harmonic transition-state theory on optB88-vdW//rev-vdW-DF2 run on C₂H₄_ad → 2 CH₂_ad on Ru(0001) (remark: the same calculation in rev-vdW-DF2 missed its lab check on barriers) finished: log10 of the forward rate coefficient in s⁻¹ at 200 °C = 3.3, log10 of the forward rate coefficient in s⁻¹ at 300 °C = 5.1, log10 of the forward rate coefficient in s⁻¹ at 400 °C = 6.3, log10 of the reverse reaction rate per site in s⁻¹ at unit coverages and 300 °C = 3.3, log10 of the reactive sticking probability at 300 °C = -0.7
r2SCAN with HSE06 band edges + a hydrogenic model with r2SCAN's band mass run on magnesium monoxide, bromine dopant on an oxygen site (BrO), dopant-favourable growth limit, (Δμ_Br, Δμ_O) = (-2.57, -5.95) eV with respect to the elements (remark: not converged with the cell's size; not checked against measurements) finished: defect formation energy ΔH_D,q (q = 0, E_F = E_V) = 6.89 eV
ωB97M-V//ωB97X-D3(BJ) run on gas-phase dissociative ionization e⁻ + ZrMe4 → ZrMe3⁺ + CH3 + 2 e⁻ (remark: not checked against measurements) finished: thermodynamic threshold (T = 0 K) = 9.51 eV
RPBE at r2SCAN's lattice run on low quartz (silicon(IV) oxide), fluorine dopant on an oxygen site adjacent to a germanium dopant on a silicon site (FO–GeSi), C1 geometry, q = 0 finished: F-Si bond distance at the defect site = 1.590 angstrom
rev-vdW-DF2//r2SCAN+rVV10 run on InF₃(01-12) slab, reaction In* + 3 F* + HCl(g) → In vacancy + InF2Cl(g) + HF(g) at a top In atom (originally bonded to 6 F), periodic surface cell, 1.17 nm² in area (remark: r2SCAN+rVV10 missed its lab check on which materials etch) finished: total reaction energy per atom removed = 3.67 eV
PBEsol + Landauer transport run on (20-25) twin boundary of MoP with the WC structure (remark: the same calculation in r2SCAN missed its lab check on pure metals' clean boundaries; a lower structure may exist; may depend on the cell's size) finished: area-specific resistance = 1.75 fΩ m², average electron reflection coefficient = 56.5 %, Landauer conductance per unit area = 0.3230 ×10¹⁵ S/m²
r2SCAN+rVV10//rev-vdW-DF2 run on CH₂CHCH₂* → CH₂CCH₂* + H* on Cu(111) (remark: not checked against measurements) finished: reaction energy for separately adsorbed reactants and products = 0.82 eV
r2SCAN + a Boltzmann-Landauer line model run on polycrystalline fcc iridium wire with 1 nm of insulating liner, trench twice as deep as wide, 295 K, diffuse walls, grain length a third of the conductor's width (remark: not checked against measurements; some of the line model's inputs missed their lab checks; the functionals differ widely on the bulk resistivity) finished: line resistance per unit length at 12 nm trench width = 1110 Ω/μm
HSE06 ΔSCF on r2SCAN geometries run on amorphous In-Ga-Zn oxide (In:Ga:Zn = 2:2:1), O atom (neighbours In at 2.02 Å (which has 5 O), In at 2.06 Å (5 O), In at 2.32 Å (6 O)), defect-free, quenched sample 3 (remark: not checked against measurements; a learned potential made the glass) finished: core-electron binding energy shift ΔCEBE of O 1s from the O mean in the defect-free film = -0.12 eV
LAK on r2SCAN geometries run on a-In–Ga–Zn–O with cation ratio In:Ga:Zn = 10:1:1, In atom (bonded to 6 O; 2.57 Å from the defect) at interstitial H (charge +1; as a hydroxyl; nearest metals In at 2.5 Å, In at 2.6 Å, In at 2.8 Å, In at 2.9 Å and In at 2.9 Å) (remark: such values missed their lab check, which had only other elements; a learned potential made the glass; the structure isn't a minimum in HSE06; includes a lasting rearrangement of the glass) finished: ¹¹⁵In quadrupolar coupling constant C_Q = 156 MHz
optB88-vdW//rev-vdW-DF2 run on the reaction AlCl* + H* → Al* + HCl* on Ni(111) (remark: this method puts whole depositions too far uphill) finished: reaction energy for separately adsorbed reactants and products = 2.21 eV
DFT (r2SCAN) run on gallium mononitride, gallium–nitrogen divacancy (VGa–VN), charge 0, atom: Ga with 4 N at 1.86 to 2.00 Å, 3.1 Å from the defect finished: ground-state Bader charge of Ga = 1.62 e, Bader charge difference Δq of Ga (defective minus pristine crystal) = 0.01 e